Calculated properties

crystal & symmetry & case & theory & hole effective mass (harmonic mean over directions) [m0] \\
\hline
Ag1 As1 I6 Li2 & R-3, #148 & at 6 GPa & DFT (PBEsol) & 0.416 \\